{"compound": "phosphorus substituted for aluminum at the coincidence interface of Al₃Sc(111) and oxygen-terminated alpha-quartz SiO₂(0001)", "system": "most stable site, solute coverage 1 atom per 0.87 nm², 3:4 coincidence cell, 30° rotation, SiO₂ strained 1.7% and 1.7%", "method": "r²SCAN", "remark": "an idealized interface, with no sites tried inside the SiO2; the partner has distorted; a lower structure may exist", "closest P-Al separation at the solute atom [Å]": 2.35, "closest P-Sc separation at the solute atom [Å]": 2.57, "closest P-O separation at the solute atom [Å]": 3.17, "Bader charge of solute P [e]": -2.21, "P solute Voronoi volume [Å³]": 17.2}